DFT results

Compound; System; Functional; Remark; net Rh atom uptake per ALD cycle at 400 °C [atoms/nm²]
thermal (plasma-free) ALD of Rh on Rh(111), RhH(PF3)4 + H2 chemistry; doses: 10 Pa for 2 s then 100 Pa for 10 s, with 5 s purges; a mean-field microkinetic model on rev-vdW-DF2 (worse than guessing on published processes); "this model missed its lab check; no growth of Rh, with solid Rh2P favoured; that may be false, as this functional puts deposition too far uphill; the precursor alone deposits more if its residues can form a compound"; 0.055